DFT results

Compound, System, Functional, Remark, Length of the Ir–H bond [angstrom], Minimum Ir–Ir bond length [angstrom], Longest Ir–Ir bond [angstrom]
Ir(111) with a quarter monolayer of O adsorbed at fcc hollows in a (2×2) pattern, "surface Ir atom (bonded to H and 9 Ir; 1.2 Å below the adsorbate-free surface's top heavy atom) beside reacted SiH3(NEt2) (split into C4H11NSi (on Ir and O), OH (with O from the slab, with no bond to the surface) and H (on Ir)), coverage 0.98 per nm²", r2SCAN+rVV10, other products may be lower, 1.58, 2.69, 2.75